Formula & Symmetry & Method & Remark & Result \\
\hline
rhombohedral Sr$_{3}$GeN$_{3}$ & R$\bar{3}$, No. 148 & MACE-MPA-0 (machine-learned potential) & - & second-order elastic constant C$_{44}$ 33.56 GPa; isotropic Poisson ratio (VRH) 0.245; isotropic aggregate V$_{P}$ 4.778 km s⁻¹; aggregate shear-wave velocity V$_{S}$ 2.777 km s⁻¹; Debye temperature from elastic constants 343.5 K \\
hexagonal HfNi$_{6}$Zn & P$\bar{6}$m2, No. 187 & HSE06 hybrid DFT & doubtful & second-order elastic constant C$_{44}$ 56.50 GPa; isotropic Poisson ratio (VRH) 0.354; isotropic aggregate V$_{P}$ 4.806 km s⁻¹; aggregate shear-wave velocity V$_{S}$ 2.284 km s⁻¹; Debye temperature from elastic constants 333.1 K \\
tetragonal CoNiAl & I4$_{1}$md, No. 109 & MACE-MPA-0 (machine-learned potential) & - & second-order elastic constant C$_{44}$ 100.2 GPa; isotropic Poisson ratio (VRH) 0.329 \\
MnFe2Ni2 & P4/mmm & MACE-MPA-0 (machine-learned potential) & doubtful: it relaxed to a cell whose proportions differ from the given one's by over 8% & second-order elastic constant C$_{44}$ 124.7 GPa; isotropic Poisson ratio (VRH) 0.256; isotropic aggregate V$_{P}$ 5.721 km s⁻¹; aggregate shear-wave velocity V$_{S}$ 3.278 km s⁻¹; Debye temperature from elastic constants 482.1 K \\
trigonal BaZnO$_{2}$ & P3$_{1}$21, No. 152 & GGA-PBEsol & - & second-order elastic constant C$_{44}$ 39.94 GPa; isotropic Poisson ratio (VRH) 0.336; isotropic aggregate V$_{P}$ 4.848 km s⁻¹; aggregate shear-wave velocity V$_{S}$ 2.413 km s⁻¹; Debye temperature from elastic constants 316.9 K \\
hexagonal LaAg$_{3}$Zn$_{2}$ & P6$_{3}$/mmc, No. 194 & PET-OMAD-S (machine-learned potential) & - & second-order elastic constant C$_{44}$ 23.04 GPa; isotropic Poisson ratio (VRH) 0.398; isotropic aggregate V$_{P}$ 3.393 km s⁻¹; aggregate shear-wave velocity V$_{S}$ 1.398 km s⁻¹; Debye temperature from elastic constants 175.1 K \\
H3SeBr & R3m & PET-MAD-S 1.6+D3(BJ) (machine-learned potential) & doubtful: it relaxed to a cell whose proportions differ from the given one's by over 8% & second-order elastic constant C$_{44}$ 7.94 GPa; isotropic Poisson ratio (VRH) 0.312 \\
tetragonal Pb$_{3}$Sn$_{2}$SeTe$_{4}$ & I4/mmm, No. 139 & DFT-LDA & - & second-order elastic constant C$_{44}$ 16.13 GPa; isotropic Poisson ratio (VRH) 0.250; isotropic aggregate V$_{P}$ 3.378 km s⁻¹; aggregate shear-wave velocity V$_{S}$ 1.950 km s⁻¹; Debye temperature from elastic constants 206.4 K \\